formula; case; functional; remark; ground-state spin multiplicity
gaseous MoCl4(NCMe)2; name: bis(acetonitrile)tetrachloromolybdenum; ωB97M-V//ωB97X-D3(BJ); -; 3
gaseous P(SH)⁺; cation of: (sulfanyl)phosphorus; ωB97M-V//ωB97X-D3(BJ); -; 2
gaseous Ag(dmp); dmp: 3-dimethylaminopropyl; ωB97M-V//PBE0-D3(BJ); -; 1
gaseous IrMeCl3⁺; cation of: trichloro(methyl)iridium; ωB97M-V//ωB97X-D3(BJ); -; 1
gaseous Ni(tfac)2; tfac: trifluoroacetylacetonato; ωB97M-V//PBE0-D3(BJ); "spin-contaminated; a ground state's spin is unsure"; 1
gaseous SiOF⁺; cation of: fluorooxosilicon; ωB97M-V//ωB97X-D3(BJ); -; 1
gaseous RuBr(CO)4; name: bromotetracarbonylruthenium; ωB97M-V//ωB97X-D3(BJ); -; 2
gaseous IrCl3(NH2)⁻; anion of: amidotrichloroiridium; ωB97M-V//ωB97X-D3(BJ); a ground state's spin is unsure; 3